compound & system & method & remark & result \\
\hline
SiH₄* → SiH₃* + H* on the Si-terminated NiSi₂(111) surface with 5.2 CH₂CHCH₂/nm² preadsorbed & 1.15 nm² cell & RPBE//rev-vdW-DF2 & the layer has a lower arrangement that the search missed; the surface itself rearranges; the search may have missed a lower arrangement of the layer & E_TS − E(gas-phase reactant) 2.04 eV \\
bare (111)-oriented Al & band of the antisymmetric N-C stretch of CH3 bonded to N (mixed with the rock of CH3 bonded to N; the higher in wavenumber of 2 such; one mode per cell) at the reacting site before the step SiMe3* → SiMe2* + Me* (earlier: SiMe3(NMe2) dissociates at its bond to NMe2), 1.1 nm² cell & rev-vdW-DF2 & not checked against measurements & absolute IR intensity A per cell (E-field perpendicular to the surface) 0.0 km/mol \\